Simulation summary

Calculations on Mn6IrPtN2 (P4/mmm) with PET-OMat-S (machine-learned potential) yield a bulk modulus of 90 GPa.
Calculations on Al3PAs2 (I-4m2) (+1.5% uniaxial deformation along [100]) with DFT-PBEsol yield a mean atomic volume of 22.3 Å³/atom.